{"formula": "C11b Cr2Al", "case": "Hf_{Cr} center, site fraction 1/18", "xc": "r2SCAN", "a-axis lattice constant [Å]": 2.977, "unit-cell parameter c [Å]": 8.656, "average bond length at the dopant site (4 nearest neighbors) [Å]": 2.537, "relative change in mean atomic volume [%]": 3.522}
{"formula": "Sc3InS", "sg": "R-3m", "xc": "r2SCAN", "a-axis lattice constant [Å]": 6.795, "unit-cell parameter c [Å]": 8.320}
{"formula": "In3Ga2As4Sb", "sg": "R3m", "case": "Hg substituting for Ga (site 2 of 2), 1 in 8", "xc": "r2SCAN", "a-axis lattice constant [Å]": 4.256, "unit-cell parameter c [Å]": 52.88, "average bond length at the dopant site (4 nearest neighbors) [Å]": 2.644, "relative change in mean atomic volume [%]": 0.626}
{"formula": "YRh4CuGa2", "sg": "P4/mmm", "case": "Cd_{Ga} center (14-fold site), site fraction 1/8", "xc": "r2SCAN", "a-axis lattice constant [Å]": 4.355, "unit-cell parameter c [Å]": 6.276, "average bond length at the dopant site (14 nearest neighbors) [Å]": 2.949, "relative change in mean atomic volume [%]": 1.192}
{"formula": "W3Pd13", "sg": "Amm2", "case": "Nb_{W} center (next to 11 Pd and 1 W), site fraction 1/6", "xc": "r2SCAN", "a-axis lattice constant [Å]": 7.640, "b-axis lattice constant [Å]": 7.924, "unit-cell parameter c [Å]": 7.927, "average bond length at the dopant site (12 nearest neighbors) [Å]": 2.763, "relative change in mean atomic volume [%]": 0.467}
{"formula": "YZr3N4", "sg": "Pm-3m", "xc": "r2SCAN", "a-axis lattice constant [Å]": 4.653}
{"formula": "ScTl2InBr6", "sg": "R3", "case": "Cl_{Br} center (site 2 of 2), site fraction 1/18", "xc": "HSE06", "a-axis lattice constant [Å]": 7.996, "unit-cell parameter c [Å]": 20.24, "mean dopant–nearest-neighbour distance [Å]": 2.479, "relative change in mean atomic volume [%]": -0.778}
{"formula": "Sc2GaSn3", "case": "(001) film, thickness t ≈ 8 Å (ordered-cell indices)", "xc": "PBEsol", "a-axis lattice constant [Å]": 4.129, "mean distance to the closest neighbouring atom [Å]": 2.941, "thickness t measured between outermost atomic centres [Å]": 5.514}
{"formula": "HfPtCuIn", "sg": "F-43m", "xc": "r2SCAN", "a-axis lattice constant [Å]": 6.475}
{"formula": "Sc4Pt2PdCu", "sg": "R-3m", "xc": "r2SCAN", "a-axis lattice constant [Å]": 4.627, "unit-cell parameter c [Å]": 22.68}
{"formula": "BaGaGe", "sg": "P6_3/mmc", "xc": "r2SCAN", "a-axis lattice constant [Å]": 4.331, "unit-cell parameter c [Å]": 20.60}
{"formula": "Zr3InC", "sg": "Pm-3m", "case": "Nb substituting for Zr, 4.17% Nb", "xc": "r2SCAN", "a-axis lattice constant [Å]": 4.558, "average bond length at the dopant site (2 nearest neighbors) [Å]": 2.244, "relative change in mean atomic volume [%]": -0.629}